Computed values

We ran DFT-r2SCAN on anatase-type SnO2 (space group I41/amd) (-3% biaxial strain in the (100) plane) (remark: doubtful) and found that its hole effective mass (harmonic mean over directions) is 2.863 m_e.
When Li₅Cl₄Br (space group R3̄m) is calculated with DFT-PBE, the hole effective mass (harmonic mean over directions) is 0.839 m_e, the Voigt–Reuss–Hill shear modulus is 21.16 GPa, the polycrystalline Young's modulus (Hill) is 51.53 GPa, the C11 is 60.48 GPa and the C12 is 16.81 GPa.
When B1 magnesium sulfide (+1.5% biaxial strain in the (111) plane) is calculated with RPBE, the hole effective mass (harmonic mean over directions) is 0.523 m_e.
We ran DFT-PBE on NbBiNa₂O₆ (space group R3) (on the lattice of Na2TaNbO6) and found that its hole effective mass (harmonic mean over directions) is 4.883 m_e.
We ran DFT-PBEsol on GaAl₄N₅ (space group R3m) (-0.8% biaxial strain in the (0001) plane) and found that its hole effective mass (harmonic mean over directions) is 0.681 m_e, its E(ε) − E(0) is 2.171 meV/atom and its mean in-plane stress σ_∥ (positive = tensile) is -3.982 GPa.
When sodium bismuth sulfide (space group R3̄m) (+0.8% biaxial strain in the (0001) plane) is calculated with DFT-PBE (remark: doubtful), the hole effective mass (harmonic mean over directions) is 0.839 m_e.
We ran DFT-PBE on titanium orthosilicate (space group C2) (+1.5% biaxial strain in the (100) plane, other dimensions held) and found that its hole effective mass (harmonic mean over directions) is 1.587 m_e.
We ran optB88-vdW on AgScRb₂Br₆ (space group Fm3̄m) (+3% biaxial strain in the (111) plane) and found that its hole effective mass (harmonic mean over directions) is 0.701 m_e.
When carbon (space group Fd3̄m) is calculated with DFT-PBE, the hole effective mass (harmonic mean over directions) is 0.346 m_e. When C (Fd-3m) is measured, the hole mass is 1.1 m_e (diamond, single crystal, effective mass from Hall data, natural p-type, Hall measurements).
We ran DFT-PBEsol on LaTaO4 (space group P2/c) (+0.5% uniaxial strain along [001]) and found that its hole effective mass (harmonic mean over directions) is 1.907 m_e, its E(ε) − E(0) is 0.199 meV/atom and its uniaxial tensile stress (negative in compression) is 0.917 GPa.
When BST50 (space group Cm) is calculated with DFT-PBEsol (remark: doubtful), the hole effective mass (harmonic mean over directions) is 1.175 m_e.
We ran DFT-r2SCAN on ZrHf₂SiO₈ (space group Cmmm) (on the lattice of Hf2ZrTiO8) and found that its hole effective mass (harmonic mean over directions) is 2.376 m_e.
When SnSSe (space group Cc) (+1.6% uniaxial strain along [010], other dimensions held) is calculated with DFT (LDA) (remark: doubtful), the hole effective mass (harmonic mean over directions) is 0.523 m_e.
We ran DFT-PBEsol on Cu₂CsI₃ (space group Cmcm) and found that its hole effective mass (harmonic mean over directions) is 1.082 m_e.
When Zn₂Hg₂CdS₅ (space group Imm2) (-0.75% biaxial strain in the (010) plane) is calculated with DFT-PBE, the hole effective mass (harmonic mean over directions) is 0.229 m_e, the E(ε) − E(0) is 0.894 meV/atom and the mean in-plane stress σ_∥ (positive = tensile) is -0.702 GPa.
We ran WC on InKH₂O₂ (space group Amm2) and found that its hole effective mass (harmonic mean over directions) is 0.376 m_e.
When tantalum pentoxide (space group Cmmm) is calculated with AM05, the hole effective mass (harmonic mean over directions) is 2.188 m_e.
When HgMgS₂ (space group P4̄m2) is calculated with DFT-r2SCAN, the hole effective mass (harmonic mean over directions) is 0.425 m_e.
When Cs4TiGeCl12 (space group R-3m) is calculated with r2SCAN+D3(BJ) (remark: doubtful), the hole effective mass (harmonic mean over directions) is 2.002 m_e.
We ran DFT-PBEsol on a 2D slab of Bi₂Te₂Se and found that its hole effective mass (harmonic mean over directions) is 0.302 m_e.
When ZnCaCd₂Mg₂S₆ (space group Cm) is calculated with DFT-r2SCAN (remark: doubtful), the hole effective mass (harmonic mean over directions) is 0.805 m_e.
We ran RPBE on InScCdO₄ (space group R3m) (+3% uniaxial strain along [0001]) and found that its hole effective mass (harmonic mean over directions) is 2.325 m_e.
When MgZnO2 (space group Cm) (+1.5% uniaxial strain along [001]) is calculated with PW91, the hole effective mass (harmonic mean over directions) is 0.853 m_e.
When SnZn₂GeN₄ (space group Pc) (-1.5% biaxial strain in the (010) plane) is calculated with DFT-PBE, the hole effective mass (harmonic mean over directions) is 0.294 m_e, the E(ε) − E(0) is 5.227 meV/atom and the mean in-plane stress σ_∥ (positive = tensile) is -4.231 GPa.
When ScGa2AlO6 (space group Cm) (at 2.5 GPa) is calculated with GLLB-SC (remark: doubtful), the hole effective mass (harmonic mean over directions) is 1.386 m_e.
When SiTeO4 (space group Cmmm) is calculated with DFT-PBEsol (remark: doubtful: the gap is so narrow that the bands may be inverted), the hole effective mass (harmonic mean over directions) is 0.487 m_e.
When Al₂NP (space group Pmc2₁) is calculated with PBE+D4, the hole effective mass (harmonic mean over directions) is 0.446 m_e, the Voigt–Reuss–Hill shear modulus is 67.69 GPa, the polycrystalline Young's modulus (Hill) is 172.4 GPa, the ν_VRH is 0.274 and the empirically estimated Vickers hardness is 10.22 GPa.
We ran rev-vdW-DF2 on Ge₄Se₃Te (space group Pm) and found that its hole effective mass (harmonic mean over directions) is 0.342 m_e.
When TaBiSr₂O₆ (space group Pmm2) (on the lattice of Ca2BiTaO6) is calculated with TPSS (remark: doubtful), the hole effective mass (harmonic mean over directions) is 1.125 m_e.
We ran optB88-vdW on CaSrAsI (space group Pmm2) (-0.5% biaxial strain in the (001) plane) and found that its hole effective mass (harmonic mean over directions) is 0.869 m_e.
We ran LAK on CdMg₃O₄ (space group Pm3̄m) (remark: doubtful) and found that its hole effective mass (harmonic mean over directions) is 0.649 m_e.
When CsPbBr2I (space group Imma) (C2/m order) is calculated with DFT-PBEsol, the hole effective mass (harmonic mean over directions) is 0.123 m_e and the energy difference ΔE with respect to the P4/mmm ordered configuration is 0.949 meV/atom.